Computed values

formula, case, method, remark, result
"isolated Al atom on defective free-standing ML InSe (one V_Se, upper face)", -, RPBE on r2SCAN+rVV10 geometries, not checked against measurements; a lower state that displaces an atom of the sheet isn't counted, ΔE‡ for passage through the sheet from the most stable site 1.05 eV
amorphous InGaZnO4, "O atom (bonded to 2 In and 2 Ga; 2.70 Å from the defect) at an O vacancy holding one H (charge +1; as H on metal; the missing O was bonded to 3 In and 1 Zn; nearest metals In at 2.1 Å, In at 2.3 Å, In at 2.4 Å, Zn at 2.4 Å and Zn at 3.0 Å)", r²SCAN, "not checked against measurements; a learned potential made the glass; without the cell's charged background, about 0.2 eV higher per unit of positive charge; with the core hole its sign may differ", initial-state O 1s core-level shift (CLS) from the mean O binding energy in the defect-free film 0.34 eV; initial-state O 1s core-level binding energy shift relative to the same atom in the defect-free structure 0.36 eV
"Ta(NtBu)(NEt2)3 adsorbed on fluorinated wurtzite ZnO(10-10), with 11.9 F per nm²", "coverage 0.50 per nm², intact", r2SCAN+rVV10, "the surface is metastable, as it has a lower form; a bond of the surface opens", "slab deformation energy 2.33 eV; adsorbate strain energy (distortion/interaction analysis) 1.88 eV; ΔE_int of the deformed adsorbate and slab -6.76 eV; E_ads,nl (nonlocal dispersion part of the adsorption energy) -1.14 eV"
an isolated pair of neutral Ca and Ta atoms, "lowest electronic state found, the interaction energy over the bare nuclei's repulsion", scalar-relativistic r2SCAN, "not checked against measurements; lacks spin-orbit coupling, which matters here", screening function Φ(R = 1 Å) 0.00667; screening function Φ(R = 1.1 Å) 0.00471; screening function Φ(R = 1.2 Å) 0.00334; screening function Φ(R = 1.3 Å) 0.00237; screening function Φ(R = 1.4 Å) 0.00167; screening function Φ(R = 1.5 Å) 0.00115
Ni/Si-terminated NiSi(010) with one Si atom 3.3 Å below the surface replaced by W, cell edges b₀ < a₀ < c₀, rev-vdW-DF2, -, h_W above the clean-surface top atomic plane -2.96 Å; W off-centering distance 0.64 Å; closest tungsten–nickel contact distance 2.46 Å; closest tungsten–silicon contact distance 2.49 Å; Bader charge of the tungsten atom 0.51 e; maximum relaxation distance of any host atom 1.00 Å
monoclinic (P21/c) HfO2 with Sc on 12.5% of the cation sites and compensating vacancies on 3.12% of the O sites, "clamped to the polar phase's (111) plane at +2% biaxial strain, in its own lowest orientation, one quasi-random Hf28Sc4O62 cell", r2SCAN+rVV10, not checked against measurements, smallest of the three pseudocubic lattice parameters 4.948 Å; intermediate pseudocubic lattice parameter 5.097 Å; longest pseudocubic lattice constant 5.297 Å
substitutional Cl on Al sites at the RhAl(110)/O-terminated α-quartz SiO2(0001) coincidence interface, "1.25 nm² of interface per solute atom, surface cell ratio 10:6, relative rotation 0°, residual SiO2 strain 0.9% / -1.1%", GGA-PBEsol, "the same calculation in r2SCAN missed its lab check; an idealized interface, with no sites tried inside the SiO2; the partner has distorted; a lower structure may exist; a lower, rearranged form isn't counted; the conductor would break within itself first; the fracture surfaces are metastable; the bare oxygen-rich face may have a lower form", "free-surface minus interface segregation energy per solute atom (Rice-Wang, negative = embrittling), with the solute on the RhAl fracture surface -3.86 eV"
"aqueous conversion of [Co(NH2OH)2(H2O)4]²⁺ (octahedral, quartet, ligand bound by 1 O on N and 1 amine N, protonated at O on N and amine N) to [Co(NH2OH)2(H2O)3]²⁺ (trigonal bipyramidal, quartet, ligand bound by 2 O on N, protonated at amine N ×2)", "balanced by liquid water; ligand, in any protonation state: hydroxylamine", LC-ωPBE-D3(BJ)/SMD//B3LYP-D4 with no outer waters, not checked against measurements, ΔG° at 25 °C 19.1 kJ mol⁻¹